Computed values

crystal, symmetry, method, shear modulus μ [GPa], Young modulus [GPa]
Sc2RhIn, P4/mmm, r2SCAN meta-GGA, 37, 99
Li₃BO, "R3̄m, #166", r2SCAN meta-GGA, 38, 90
Mg₂Ga₄Al, "I4/mmm, #139", r2SCAN meta-GGA, 36, 90
AlCrP₂O₂N₄, "Pmc2₁, #26", r2SCAN meta-GGA, 169, 412